DFT results

| Compound | Symmetry | Method | Calculated band gap [eV] |
|---|---|---|---|
| tetragonal yttrium manganese oxide YMnO4 | No. 141 | HSE | 3.10 |